First-principles data

r2SCAN-D4//ωB97X-D3(BJ) predicts that the gas-phase ion-pair formation e⁻ + RuMeF2 → RuMeF⁺ + F⁻ + e⁻ (remark: not checked against measurements) has a thermochemical threshold at 0 K of 9.91 eV.